DFT results

(20-1)-oriented ordered SiSe0.5S1.5 surface (No. 8), S termination above Se and, on the other side, S termination above S and 2 Si by r2SCAN+rVV10 => average surface energy 0.11 J/m², tensile surface stress averaged over both faces and all in-plane directions -0.1 N/m